Within r2SCAN meta-GGA, Ta substituting for W (Ta_W) in LuWO4 [#13] (site fraction 1/4) is found to have an a of 5.052 Å, a lattice constant b of 5.473 Å, a c-axis length of 5.175 Å, a mean dopant–neighbour distance over the 6 closest atoms of 2.013 Å and a relative variation of the volume per atom of 0.353 %. The (10-10) surface of BaHfS3 (barium hafnium sulfide) [#167] (8.1 Å thick) was studied in HSE06 hybrid DFT, where its calculated direct gap Eg,dir equals 2.906 eV. The (110) surface of half-Heusler MnRhSb (6.4 Å thick) was studied in r2SCAN meta-GGA (remark: doubtful), where its spin polarization near EF equals 10.72 %. Within GGA-PBEsol, the (10-10) surface of Mg6In2Ga [#189] (13.9 Å thick) is found to have a surface energy per unit area of 0.70 J/m2. Li2HgBr4 [#82] was studied in GGA-PBEsol, where its average volume per atom equals 28.3 A^3/atom. Within r2SCAN meta-GGA, neutral antisite vanadium on the Hf sublattice (next to 12 Fe and 4 Hf) in Hf3VFe8 [#160] (36-atom host supercell) (remark: doubtful) is found to have an average outward movement of the atoms coordinating the defect site of -0.018 Å and a maximum atomic displacement in the host lattice of 0.053 Å. Within r2SCAN meta-GGA, the (11-20) surface of Ir7Rh2 [#162] (9.4 Å thick) is found to have a WF of 5.25 eV. Within r2SCAN meta-GGA, Cu substituting for Ni (Cu_Ni) (site 3 of 4) in Sc2Ni9Ga [#123] (site fraction 1/36) is found to have an energy of substitution of 0.16 eV. Within HSEsol, the (10-10) surface of Al3AsSb2 [P63mc] (11.0 Å film) is found to have a calculated direct gap Eg,dir of 1.298 eV. Within HSE06 hybrid DFT, the (110) surface of ScCr2Te4 [#12] (11.3 Å thick) (remark: doubtful: it includes the strain energy of another functional's geometry) is found to have a surface energy per unit area of 0.49 J/m2. The (10-10) surface of Mn2AlO6 [#162] (16.3 Å thick) was studied in r2SCAN meta-GGA, where its surface energy per unit area equals 2.06 J/m2. Within HSE06 hybrid DFT, O substituting for C (O_C) (next to 3 Ti and 3 V) in Ti5V3C2N2 [#8] (site fraction 1/4) is found to have a density of states within about 0.4 eV of the Fermi energy of 0.459 states/eV per atom. Within MACE-MPA-0 (machine-learned potential), the neutral Ir vacancy (V_Ir) (next to 4 Al and 7 Cu) in Ir2Cu3Al3 [#156] (32-atom cell, chemical potentials of the pure elements) is found to have a defect formation energy of 1.29 eV. Within GGA-PBEsol, a neutral N interstitial (N_i) in Sc3Zr [#12] (32-atom cell, Sc-rich growth conditions) is found to have a defect formation energy of -3.77 eV. Within GGA-PBEsol, the neutral P vacancy (V_P) (4-fold site) in Sr3Ag2Zn2P4 [#164] (33-atom host supercell) is found to have an average outward movement of the atoms coordinating the defect site of -0.063 Å and a maximum atomic displacement in the host lattice of 0.557 Å. Within r2SCAN+D3(BJ)+SOC, Ti3Sn [Cmcm] (remark: doubtful: it includes the strain energy of another functional's geometry) is found to have a ΔEf of -0.36 eV atom⁻¹.